DFT results

r²SCAN gives Sc$_{4}$Ni$_{2}$AlGe$_{4}$ in C2/m an ε$_{1}$ at 633 nm of 5.9 and an ε″(633 nm) of 19.
HSE predicts that GaAl$_{2}$VO$_{6}$ in R3 has a calculated E$_{g}$ of 3.33 eV.
r2SCAN + SOC predicts that SbO$_{2}$(OH) in Fdd2 has a hole-band spin splitting of 1 meV and a conduction-band spin splitting of 0.00 meV.
r²SCAN predicts that Sc2ZrAl6 in P6/mmm has a 450 nm reflectance of 49 %, a 550 nm reflectance of 47 %, a 633 nm reflectance of 48 % and a 650 nm reflectance of 49 %.
r²SCAN predicts that Sc$_{3}$Mg$_{2}$Al in P-3m1 has a free-carrier plasma frequency of 3.69 eV, a r.m.s. Fermi speed of 3.64 ×10⁵ m/s and a product of resistivity and mean free path of 14.1 ×10⁻¹⁶ Ω m².
HSE gives YbOsF$_{6}$ in Fm-3m a calculated lowest direct bandgap of 0.89 eV.
r²SCAN predicts that ScHfNi$_{2}$Ga$_{4}$ in Amm2 has an interband imaginary permittivity ε″ at 3 eV of 14 and an interband imaginary permittivity ε″ at 5 eV of 13.
r²SCAN gives Ti$_{2}$ZnN in Cmcm a 11 component of the elastic stiffness tensor in Voigt notation of 347 GPa, a 12 component of the elastic stiffness tensor in Voigt notation of 83.2 GPa, a 13 component of the elastic stiffness tensor in Voigt notation of 80.3 GPa, a 22 component of the elastic stiffness tensor in Voigt notation of 278 GPa, a 23 component of the elastic stiffness tensor in Voigt notation of 80.5 GPa and a 33 component of the elastic stiffness tensor in Voigt notation of 380 GPa.
r²SCAN predicts that SrLaY$_{2}$S$_{4}$ in P2/m has a V/N of 23.5 Å³ per atom.
r2SCAN+U predicts that K$_{2}$V(CO$_{3}$)(PO$_{4}$) in P2$_{1}$/m has a V/N of 15.0 Å³ per atom.
r²SCAN gives TiSb$_{2}$ in C2/m a 450 nm reflectance of 50 %, a 550 nm reflectance of 51 %, a 633 nm reflectance of 50 % and a 650 nm reflectance of 50 %.
r2SCAN+rVV10 predicts that roubaultite (Cu$_{2}$U$_{3}$O$_{8}$(CO$_{3}$)$_{2}$(OH)$_{2}$·4H$_{2}$O) has a 44 component of the elastic stiffness tensor in Voigt notation of 44.2 GPa, a 55 component of the elastic stiffness tensor in Voigt notation of 24.5 GPa, a 66 component of the elastic stiffness tensor in Voigt notation of 26.7 GPa, a 14 component of the elastic stiffness tensor in Voigt notation of 17.2 GPa, a 15 component of the elastic stiffness tensor in Voigt notation of 11.9 GPa and a 16 component of the elastic stiffness tensor in Voigt notation of 5.1 GPa.
r2SCAN+rVV10 predicts that Ca$_{3}$MgP in P2$_{1}$/m has a 44 component of the elastic stiffness tensor in Voigt notation of 28.0 GPa, a 55 component of the elastic stiffness tensor in Voigt notation of 21.4 GPa, a 66 component of the elastic stiffness tensor in Voigt notation of 14.8 GPa, a 15 component of the elastic stiffness tensor in Voigt notation of 2.0 GPa, a 25 component of the elastic stiffness tensor in Voigt notation of -0.8 GPa and a 35 component of the elastic stiffness tensor in Voigt notation of -0.5 GPa.
r²SCAN gives ZrRhIrIn in I-4m2 a shortest Rh–In bond length of 2.82 Å, a shortest Zr–Ir bond length of 2.82 Å and a shortest Zr–Rh bond length of 2.82 Å.
r²SCAN predicts that LuCmV$_{2}$O$_{8}$ in I-4m2 has a distance to the convex hull of 12 meV/atom, an atomisation energy per atom of 6.55 eV atom⁻¹, a density of 6.69 g/cc, a total magnetization of 7 μB per formula unit and a formation energy E$_{f}$ calculated with spin–orbit coupling (SOC) of -3.190 eV atom⁻¹.
r2SCAN+rVV10 gives KTl$_{2}$SbCl$_{6}$ in R3 a shortest Sb–Cl bond length of 2.59 Å, a shortest K–Cl bond length of 3.00 Å and a shortest Tl–Cl bond length of 3.17 Å.
r2SCAN+rVV10 predicts that C$_{8}$H$_{5}$NO$_{8}$U in C2/c has an energy separation between the two highest valence bands of 0.21 eV.
r²SCAN predicts that YScFe2Ge2C in Cm has a logarithmic derivative of the magnetic moment with respect to volume of 1.07 and a B of 114 GPa.
r²SCAN predicts that AgAu$_{14}$Bi in P4/mmm has an Ag 4d partial density of states at the Fermi level per eV per Ag atom of 0.056, an Au 5d partial density of states at the Fermi level per eV per Au atom of 0.092, a Bi 6s partial density of states at the Fermi level per eV per Bi atom of 0.039 and a Bi 6p partial density of states at the Fermi level per eV per Bi atom of 0.57.
r²SCAN gives Y$_{2}$O$_{2}$(SO$_{4}$) in C2/c an electron mass parallel to the b-axis of 0.77 m0, an electron effective mass at 3° from the c axis of 0.97 m0 and an electron effective mass m* along a direction tilted 3° from the reciprocal axis a* of 3.3 m0.
r²SCAN gives K$_{2}$Li$_{3}$IrO$_{6}$ in C2/m a magnitude of the Ir spin magnetic moment with spin-orbit coupling of 0.69 Bohr magnetons.
r²SCAN gives TaCrB$_{4}$ in P6/mmm a DOS(E$_{F}$) (with SOC) of 0.20 per eV per atom and an E$_{coh}$ (SOC) of 6.52 eV atom⁻¹.
r2SCAN+rVV10 gives In$_{4}$SnSe$_{7}$ in Pmn2$_{1}$ a calculated E$_{g}$ of 1.78 eV.
r²SCAN predicts that CsCl-type ScRu has a 450 nm reflectance of 40 %, a 550 nm reflectance of 39 %, a 633 nm reflectance of 28 % and a 650 nm reflectance of 27 %.
r²SCAN gives LaPt$_{4}$Si$_{12}$ in Im-3 an electric field gradient V$_{zz}$ at La of 0.00 ×10²¹ V/m², an electric field gradient V$_{zz}$ at Si of 2.19 ×10²¹ V/m² and a η$_{Q}$(Si) of 0.98.
r2SCAN+U gives Ca2VF8 in C2/m a mean Bader basin volume V$_{Bader}$ of Ca of 11.4 Å³, a mean Bader basin volume V$_{Bader}$ of V of 6.5 Å³ and a mean Bader basin volume V$_{Bader}$ of F of 14.3 Å³.
r²SCAN gives TaMo7 in P4/mmm a heat of formation of -0.07 eV atom⁻¹.
r2SCAN+U gives NiCr$_{15}$O$_{24}$ in R3 a net magnetization of 0.12 T and a DOS spin polarization at E$_{F}$ of 100 %.
r2SCAN+rVV10 gives Sr$_{8}$NiPd$_{2}$ in C2/m a density of 3.58 g/cc.
r²SCAN predicts that VCoPd in C2/m has a 44 component of the elastic stiffness tensor in Voigt notation of 112 GPa, a 55 component of the elastic stiffness tensor in Voigt notation of 73.0 GPa, a 66 component of the elastic stiffness tensor in Voigt notation of 98.1 GPa, a 15 component of the elastic stiffness tensor in Voigt notation of -14.1 GPa, a 25 component of the elastic stiffness tensor in Voigt notation of -8.4 GPa and a 35 component of the elastic stiffness tensor in Voigt notation of 19.6 GPa.
r2SCAN+rVV10 predicts that YbAg3Cl6 in P-1 has a V/N of 24.1 Å³ per atom.
r2SCAN+rVV10 predicts that Hf$_{2}$TiSe$_{6}$ in C2/m has a hole DOS effective mass of 0.75 m0, a VB effective density of states at room temperature of 1.6e+19 cm⁻³ and an energy separation between the two highest valence bands of 0.00 eV.